Computed values

Q: What does rev-vdW-DF2 give for the CCHCH2CCCH2CHC/Ir(211) adsorption system?
A: The net charge of the adsorbed species by Bader analysis is -0.90 e, the work function change upon adsorption at one adsorbate per 1.09 nm² is -0.82 eV and the highest harmonic wavenumber of the adsorbate is 3019 cm-1.

Task: estimate the transition-state theory on r²SCAN+rVV10 result for the reaction Si-N + HF → Si-F + H-N of one molecule with one Si-N bond in amorphous SiOCN with 11 at.% H (Si40O40N18C10H14 model) (for one 1.73 Å Si–N bond chosen for a low-energy transition state, attacked Si bonded to 2 O, 1 N and 1 C, leaving N bonded to 3 Si at 107° and 135° to that bond) (remark: not checked against measurements; the glass is a bond-switching model; the highest of 2 saddles; rough, as the saddle's unstable mode wasn't resolved; the attacked bond doesn't fully break; no tunnelling or back reaction).
Answer: log10(A/s⁻¹) at 900 °C (ZPE term included in A) 11.7

Task: estimate the PBEsol on HSE06 geometries result for an oxygen–zirconium divacancy in monoclinic ZrO2 (charge -1, spin 1/2, on the O site with 3 Zr at a mean 2.09 Å, about C1 symmetry, nucleus: Zr with 7 O at 2.04 to 2.28 Å, 4.55 Å from the atom with the most spin) (remark: this charge is never the stable one).
Answer: ⁹¹Zr nuclear quadrupole coupling constant (NQCC) -23.5 MHz and atomic spin population (Voronoi partitioning) 0.000 electrons

Q: What does r²SCAN-D4//ωB97X-D3(BJ) give for the electron-induced ion-pair dissociation of gaseous AlCl2(AsH3) into AsH3⁺ and AlCl2⁻ (remark: not checked against measurements)?
A: The thermochemical threshold at 0 K is 8.07 eV.

Q: What does LDA on r²SCAN+rVV10 geometries give for wz-AlN with V_N at the 180° DW on (10-10) (IDB* (zigzag) domain wall, total defect charge q = +1, one per 93 Å² of wall area, no bowing or kinks during wall motion) (remark: not checked against measurements; uncorrected for its images' field, which can attract the wall)?
A: The easier-direction activation barrier for a domain-wall step across the defect is 2.555 eV, the E_a for the wall step through the defect, harder direction is 2.786 eV, the highest overall energy barrier for domain-wall motion past the defect in the easier direction is 3.193 eV and the overall barrier to wall passage through the defect, higher-barrier direction is 3.209 eV.

Task: estimate the HSE06+rVV10 on r²SCAN+rVV10 geometries result for one Ag atom on free-standing monolayer 1T-TiS2 with one S vacancy in the upper face (remark: the same calculation in r2SCAN+rVV10 missed its lab check).
Answer: binding energy at the most stable site, relative to the free atom (positive = bound) 1.96 eV, penetration transition-state energy vs. free atom -0.01 eV, ΔE at the most stable site, relative to an adatom on the defect-free sheet -0.09 eV and transition-state energy for passing through the sheet, relative to an adatom on the pristine sheet 1.87 eV

Task: estimate the ωB97M-V//r²SCAN+rVV10 result for HNMe2 adsorbed on 4H-SiC(0001), with one H on each top Si atom (coverage 1.02 per nm², intact) (remark: not checked against measurements).
Answer: E_ads (negative for stable adsorption) -0.31 eV

Task: estimate the harmonic transition-state theory on RPBE//rev-vdW-DF2 result for the reaction HF* → F* + H* on Si/Ti-terminated C54-TiSi2(131) (axes a < b < c).
Answer: log10 of the forward rate coefficient in s⁻¹ at 200 °C 12.9, log10 of the forward rate coefficient in s⁻¹ at 300 °C 12.9, log10 of the forward rate coefficient in s⁻¹ at 400 °C 12.8, 300 °C reverse rate constant per site at unit coverages, log10(k/s⁻¹) 0.8 and log10 γ at 300 °C, γ = reaction probability per gas-surface collision 0.0

Task: estimate the DD-PBE0 result for hydrogen interstitial (H_i) in amorphous In-Zn oxide with In:Zn = 1:5 (structure 2, 150 atoms per cell) (remark: a learned potential made the glass; the activation energy is too high, to judge by measurements).
Answer: macroscopic migration barrier, highest saddle on the easiest long-range path minus deepest-site energy, q = +1 1.30 eV

Task: estimate the RPBE on r²SCAN geometries result for sodium interstitial in amorphous W2C (geometry-optimized from the largest cavities, site average) (remark: not checked against measurements; a learned potential made the glass; the glass settled further at some sites).
Answer: dissolution energy relative to bulk Na 2.68 eV

Q: What does HISS give for the Rh interstitial in beta-Si3N4 (overall spin moment 1 μB when the defect charge is +2, 2 μB when it is +1) (remark: a lower electronic state was found; such values missed their lab check)?
A: The photon energy of vertical emission on electron capture at charge +2, if radiative is 4.71 eV and the vertical optical transition energy for hole ionization at q = +2 is 1.91 eV.

Task: estimate the transition-state theory on ωB97M-V//r²SCAN+rVV10 with a CCSD(T) cluster correction result for the reaction SiH2Cl* + H* → SiH2* + HCl(g) (elimination from an adsorbed fragment; the group's Cl leaves with the other site's H, and its Si atom bonds to that site) at two bonded surface atoms (Si-SiH2Cl and Si-H) on otherwise H-covered Si(110) (1.25 nm² cell) (remark: not checked against measurements; a lower path may exist).
Answer: common logarithm of the reaction rate constant over the barrier (s⁻¹) at T = 400 °C -10.3, common logarithm of the reaction rate constant over the barrier (s⁻¹) at T = 600 °C -4.9, common logarithm of the reaction rate constant over the barrier (s⁻¹) at T = 800 °C -1.5 and common logarithm of the reaction rate constant over the barrier (s⁻¹) at T = 1000 °C 0.9

Task: estimate the r²SCAN result for the (701)[010] symmetric tilt grain boundary in β-Sn (remark: not checked against measurements; r2SCAN puts another bulk phase lower; may depend on the cell's size; the boundary is a wide layer).
Answer: work of separation of the interface 0.71 J/m²

Q: What does transition-state theory on optB88-vdW//r²SCAN+rVV10 give for trichloro(cyclopentadienyl)hafnium adsorbed on a full inhibitor layer of (dimethylamino)trimethylsilane (bound by SiMe3(NMe2) → SiC5H14N* + ½ H2; 1.9 per nm²), less one molecule per cell, on bare Ru(0001) (1.57 nm² cell) (remark: not checked against measurements; with estimated vibrations)?
A: The Arrhenius activation energy of molecular desorption at 250 °C is 2.41 eV, the log10 of the molecular desorption rate constant in s⁻¹ at 150 °C is -9.7, the log10 of the molecular desorption rate constant in s⁻¹ at 250 °C is -4.1 and the log10 of the molecular desorption rate constant in s⁻¹ at 350 °C is -0.4.

Task: estimate the PBEsol on HSE06 geometries result for an O vacancy with added NH (charge +2; 1.3 Å into the amorphous In2O3 from the interface; nearest its centre are H at 0.5 Å, N at 0.5 Å and O at 1.6 Å) in a stack of a-HfO2 on a-In2O3 (remark: atoms' shifts narrowly missed their lab check; one small model of the interface; includes a wider rearrangement of the stack).
Answer: change in initial-state O 1s binding energy caused by the defect at one atom 1.6 Å from its centre 1.75 eV, initial-state In 3d BE shift due to the defect for the atom with the lower of 2 distinct values 2.4 Å from its center 0.25 eV, change in In 3d binding energy on introducing the defect (initial-state model, single atom, higher in value of 2 kinds of site 2.4 Å from the defect centre) 0.34 eV, change in initial-state O 1s binding energy caused by the defect at one atom 2.5 Å from its centre 0.10 eV, initial-state O 1s BE shift due to the defect for the atom with the lower of 2 distinct values 2.8 Å from its center 0.03 eV and change in O 1s binding energy on introducing the defect (initial-state model, single atom, higher in value of 2 kinds of site 2.8 Å from the defect centre) 0.55 eV

Q: What does HSE give for the Mg interstitial in α-Ga2O3 (R-3c)?
A: The shortest Mg–O bond length, q = +2 is 2.00 Å.